First-principles data

PbTi3O7 (P21/m)
functional: GGA-PBEsol
onset of strong absorption (10 per μm): 3.100 eV
reflectance at 589 nm: 23.59 %
refractive index at 589 nm: 2.889
extinction coefficient at 589 nm: 0.001
refractive index at 193 nm: 2.403
extinction coefficient at 193 nm: 1.459

AsLaO8ScV (I-4m2)
functional: DSH
onset of strong absorption (10 per μm): 6.751 eV
reflectance at 589 nm: 9.175 %
refractive index at 589 nm: 1.869
extinction coefficient at 589 nm: 0.000
refractive index at 193 nm: 2.365
extinction coefficient at 193 nm: 0.015

MgO3Sn2 (C2/m)
functional: r2SCAN-L
onset of strong absorption (10 per μm): 2.538 eV
reflectance at 589 nm: 21.89 %
refractive index at 589 nm: 2.758
extinction coefficient at 589 nm: 0.009
refractive index at 193 nm: 1.527
extinction coefficient at 193 nm: 1.409

BiCs2O10SbSr4 (C2/m)
functional: GW (G₀W₀@r2SCAN)
onset of strong absorption (10 per μm): 4.535 eV
reflectance at 589 nm: 9.368 %
refractive index at 589 nm: 1.882
extinction coefficient at 589 nm: 0.000
refractive index at 193 nm: 2.165
extinction coefficient at 193 nm: 0.145

Cl4Cs2I2Te (I4/mmm)
functional: HSE
onset of strong absorption (10 per μm): 2.595 eV
reflectance at 589 nm: 17.65 %
refractive index at 589 nm: 2.449
extinction coefficient at 589 nm: 0.000
refractive index at 193 nm: 0.950
extinction coefficient at 193 nm: 0.826

AsB2P (P-4m2)
functional: QSGW
onset of strong absorption (10 per μm): 4.220 eV
reflectance at 589 nm: 25.39 %
refractive index at 589 nm: 3.032
extinction coefficient at 589 nm: 0.003
refractive index at 193 nm: 5.078
extinction coefficient at 193 nm: 2.313

AlGeS3 (P-31m)
functional: mBJ
onset of strong absorption (10 per μm): 3.276 eV
reflectance at 589 nm: 19.73 %
refractive index at 589 nm: 2.598
extinction coefficient at 589 nm: 0.000
refractive index at 193 nm: 2.762
extinction coefficient at 193 nm: 1.499

Al3Ga3N5P (P1)
functional: r²SCAN
onset of strong absorption (10 per μm): 4.116 eV
reflectance at 589 nm: 18.85 %
refractive index at 589 nm: 2.534
extinction coefficient at 589 nm: 0.001
refractive index at 193 nm: 2.863
extinction coefficient at 193 nm: 1.476

chalcopyrite copper gallium sulfide
functional: GGA-PBEsol
onset of strong absorption (10 per μm): 2.125 eV
reflectance at 589 nm: 32.17 %
refractive index at 589 nm: 3.566
extinction coefficient at 589 nm: 0.425
refractive index at 193 nm: 2.510
extinction coefficient at 193 nm: 2.232
experimental value: refractive index 2.67 (chalcopyrite)

triclinic ruthenium tetraphosphide
functional: MGGAC
onset of strong absorption (10 per μm): 2.344 eV
reflectance at 589 nm: 38.80 %
refractive index at 589 nm: 4.298
extinction coefficient at 589 nm: 0.147
refractive index at 193 nm: 2.444
extinction coefficient at 193 nm: 2.867

ordered AgBS0.5Se1.5 (P1)
functional: M08-HX
onset of strong absorption (10 per μm): 5.471 eV
reflectance at 589 nm: 17.91 %
refractive index at 589 nm: 2.468
extinction coefficient at 589 nm: 0.000
refractive index at 193 nm: 3.610
extinction coefficient at 193 nm: 1.173

Al3Ba2H3RaSi3 (R3)
functional: r²SCAN
onset of strong absorption (10 per μm): 1.533 eV
reflectance at 589 nm: 43.41 %
refractive index at 589 nm: 4.523
extinction coefficient at 589 nm: 1.212
refractive index at 193 nm: 0.900
extinction coefficient at 193 nm: 1.724

SbSiTe3 (R-3)
functional: r2SCAN+D3(BJ)
onset of strong absorption (10 per μm): 1.382 eV
reflectance at 589 nm: 46.95 %
refractive index at 589 nm: 4.557
extinction coefficient at 589 nm: 1.865
refractive index at 193 nm: 1.410
extinction coefficient at 193 nm: 2.091

ordered Bi2Si0.5Ge0.5O5 (Cm)
functional: r²SCAN
onset of strong absorption (10 per μm): 4.577 eV
reflectance at 589 nm: 14.91 %
refractive index at 589 nm: 2.258
extinction coefficient at 589 nm: 0.000
refractive index at 193 nm: 2.315
extinction coefficient at 193 nm: 1.327

BiIrSe (P213)
functional: GGA-PBEsol
onset of strong absorption (10 per μm): 1.203 eV
reflectance at 589 nm: 51.57 %
refractive index at 589 nm: 4.534
extinction coefficient at 589 nm: 2.612
refractive index at 193 nm: 1.449
extinction coefficient at 193 nm: 2.355

ordered In0.5Ga1.5S3 (P1)
functional: GGA-PBEsol
onset of strong absorption (10 per μm): 2.954 eV
reflectance at 589 nm: 24.93 %
refractive index at 589 nm: 2.993
extinction coefficient at 589 nm: 0.051
refractive index at 193 nm: 2.230
extinction coefficient at 193 nm: 2.100